Calculated properties

crystal; space group; case; method; remark; maximum magnetic moment per atomic site [μB]
Al3Hf; I4/mmm; free-standing 0.77 nm diameter [001] nanowire, D022 structure, 24 atoms per repeat, as Al18Hf6; RPBE on rescaled r2SCAN geometries; "partly reconstructed from the ideal cut; functionals differ widely on its moments; its moments gain little, and may vanish with more k-points"; 0.00
Rh (elemental rhodium); Fm3̄m; unsupported (110) film with a thickness of 1.21 nm, made, 9 atomic layers, with 9.8 H atoms/nm² adsorbed in an ordered layer on the top face; RPBE on rescaled r2SCAN geometries; functionals differ widely on its moments; 0.00